Calculated properties

Q: What does BEEF-vdW on rescaled rev-vdW-DF2 geometries give for Ni(111) (FM state) with Br on one Ni site 2.0 Å deep (remark: the same calculation in rev-vdW-DF2 missed its lab check on pure metals)?
A: The substitutional defect formation energy E_f (Br source: gaseous HBr − ½ H2, Ni sink: ferromagnetic solid Ni) is 2.96 eV and the segregation energy E_seg with respect to the same type of site at a depth of 4.0 Å (negative if this site is favoured) is 0.05 eV.